DFT results

- pristine monoclinic HfO2(-111), C atom (in C2H6N; bonded to 3 H and N; one of 2 alike) of the adsorbed product of the step SiH(NMe2)3 → SiH(NMe2)2* + NMe2*, coverage 0.76 × 10¹⁴ cm⁻²: r2SCAN on r2SCAN+rVV10 geometries (remark: the product may have lower forms) initial-state Bader charge of C (no core hole) 0.44 e, C Bader charge (core-hole state, incl. hole charge) -0.73 e, Bader electrons gained by the adsorbate upon core-hole creation (overestimates the charge transfer) 0.19, max–min spread in initial-state C 1s chemical shifts among like atoms 0.27 eV
- β-ZrF4(100) + 1 ZrF4 unit, reaction Zr(OiPr)3* + F* + iPrOH(g) → Zr(OiPr)4* + HF(g) at the added Zr atom (originally bonded to 6 F), in-plane supercell area: 1.54 nm2: rev-vdW-DF2//r2SCAN+rVV10 (remark: not checked against measurements; a state may be metastable) reaction energy for uptake of the ligand -0.05 eV
- bare Mo(110), ordered monolayer of the carboxylic acid C7H5F9O2 (R-COOH → RCOO* + ½ H2, R = 1H,1H,2H,2H-perfluorohexyl), 3.58 molecules per nm², 1 per cell: optB88-vdW on rev-vdW-DF2 geometries (remark: not checked against measurements; noisy by about 0.05 eV) bare-substrate work function 4.85 eV
- α-cristobalite SiO2(101) surface with 2.4 OSi(CH3)3 and 2.4 OH groups per nm², N atom (in a molecule with no bond to the surface; bonded to H, N and C; donating an H bond to O) of intact adsorbed benzotriazole, coverage 0.61 × 10¹⁴ cm⁻²: PBEsol ΔSCF on r2SCAN+rVV10 geometries (remark: not checked against measurements; one of several forms of this termination) core-level N 1s binding-energy shift (relative to N bonded to H, C and N in gaseous benzotriazole) -0.97 eV
- clean Ir(111) single-crystal surface, ordered monolayer of the phosphonic acid C10H6F17O3P (R-PO(OH)2 → RPO3H* + ½ H2, R = 1H,1H,2H,2H-perfluorodecyl), surface density 2.62 molecules per nm², 1 in each cell: optB88-vdW on rev-vdW-DF2 geometries (remark: not checked against measurements; noisy by about 0.05 eV) bare-substrate work function 5.78 eV
- amorphous ternary oxide containing gallium and zinc in a mole ratio of 1 to 1, O atom (bonded to 1 Ga and 3 Zn at 1.80 to 2.22 Å), melt-quench model no. 5, without defects: HSE06 on r2SCAN geometries (remark: such values missed their lab check; a learned potential made the glass) NQCC C_Q for ¹⁷O -3.35 MHz
- InAs in No. 216, stretched equally in all directions within (100), thickness unconstrained: r2SCAN in-plane normal stress σ_[010] at σ_max (+ for tension) 8.58 GPa, in-plane normal stress component orthogonal to [010] at the stress maximum (positive if tensile) 8.58 GPa, shortest interatomic distance d(In–As) at the highest stress for pairs that were neighbours before straining 2.82 Å, max. In-As interatomic distance at max. stress (zero-strain neighbor list) 2.82 Å
- a-InGaZnO (In:Ga:Zn = 2:1:3), Ga atom (bonded to 4 O; 2.58 Å from the defect) at interstitial H (charge +1; as a hydroxyl; nearest metals In at 2.6 Å, Ga at 2.6 Å, In at 2.7 Å, In at 3.1 Å and In at 3.2 Å): r2SCAN (remark: such values missed their lab check; a learned potential made the glass; includes a lasting rearrangement of the glass) ⁷¹Ga quadrupolar coupling constant C_Q 8.2 MHz, quadrupolar asymmetry 0.74
- GaAs (F-43m) with Sn on 6.25% of the As sites (1.4×10²¹ cm⁻³), periodic array of neutral dopants, at the undoped r2SCAN lattice, no spin-orbit coupling: r2SCAN (remark: not checked against measurements) shift caused by doping in the lowest of the levels split from the top of the valence band -0.692 eV, weight of the lowest split VBM level in the spectral function 17 %, dopant-induced energy shift of the second-lowest-lying state split from the valence-band edge 0.346 eV, weight of the second-lowest split VBM level in the spectral function 81 %
- gas-phase proton-transfer reaction Hf(CH3O)I3 + CH3OH → Hf(CH3O)2I2 + HI: PW6B95-D3(BJ)//ωB97X-D3(BJ) (remark: the same calculation in ωB97M-V missed its lab check on activation energies) enthalpy of the singlet transition state relative to the separated reactants at 298 K 7.3 kJ/mol
- BN in No. 216, C_N–V_N complex, charge -1, spin 1/2, about Cs symmetry, nucleus: B with 3 N at 1.53 to 1.64 Å, 2.62 Å from the atom with the most spin, mean of 2 alike: PBEsol on HSE06 geometries isotropic ¹¹B hyperfine coupling constant 107 MHz, dipolar hyperfine coupling T of ¹¹B (A∥ = a_iso + 2T) 11.8 MHz, boron-11 quadrupole coupling constant (QCC) -0.65 MHz, net spin within the atom's Voronoi cell 0.167 electrons
- bare TiN(100), O atom (bonded to S) of intact adsorbed MeSO3H, coverage 0.86 per nm²: r2SCAN ΔSCF on r2SCAN+rVV10 geometries (remark: not checked against measurements; at best metastable, as a reacted form is lower; the hole is probably overscreened in this small cell; a charge-transfer final state, so the main line may lie higher) core-level O 1s binding-energy shift (relative to O bonded to S in gaseous MeSO3H, 1.43 Å from its heavy neighbour, after adding the adsorbate-free surface's work function) -1.67 eV, final-state (screening) part of the O 1s shift (relative to O bonded to S in gaseous MeSO3H, 1.43 Å from its heavy neighbour, after adding the adsorbate-free surface's work function) -2.51 eV
- sapphire (Al2O3), Ca_Al–H_i complex, lowest-energy structure taken separately for each charge: DD-r2SCAN (remark: not checked against measurements) defect relaxation volume for q = 0 14.6 Å³, formation energy sensitivity to equibiaxial tensile strain in the (001) plane for the defect with charge 0, ∂E_form/∂ε -434 meV/%, dE_f/dε for uniaxial stress ∥ [100] (ε > 0 in tension, q = 0, min. over orientations) -166 meV/%, strain sensitivity of the defect formation energy under [100] uniaxial tensile stress, signed maximum over orientations (q = 0) -131 meV/%
- amorphous ternary oxide containing indium and zinc in a mole ratio of 1 to 3, In atom (bonded to 5 O at 2.07 to 2.26 Å), melt-quench model no. 7, without defects: HSE06 on r2SCAN geometries (remark: such values missed their lab check, which had only other elements; a learned potential made the glass) indium-115 quadrupolar coupling C_Q -209 MHz
- 4H-SiC, point defect Cd_Si, 4H host, -1 charge state, spin-1/2 center at the silicon h site, symmetry close to C1: HSE06 combined contribution of all carbon atoms to the net spin magnetisation 0.89 electrons, combined contribution of all cadmium atoms to the net spin magnetisation 0.08 electrons, combined contribution of all silicon atoms to the net spin magnetisation 0.04 electrons
- aqueous peracetic acid–HF oxidation of the Si–Si bond of SiHF2–SiH3 as a molecular model of silicon, 3 additional explicit water molecules, 1 M preassociated etchant, stepwise oxidation: PBE0-D3(BJ)/SMD//B3LYP-D4 (remark: this method missed its lab check) ΔG(separated reactants → reactant complex) at 25 °C 20.4 kJ/mol, Gibbs free energy of the first transition state (Si-O bond formation and 3 H transfers) relative to the separated reactants at 25 °C 30.5 kJ/mol, ΔG(INT) vs. separated reactants (adduct, 25 °C) 30.4 kJ/mol, Gibbs free energy change from the separate reactants to transition state 2 (Si–O bond formation, Si–Si and O–O bond rupture, H transfer) at 25 °C 42.4 kJ/mol, relative free energy of the product complex (PC) at 25 °C, with the sum of the isolated reactants set to zero -520.7 kJ/mol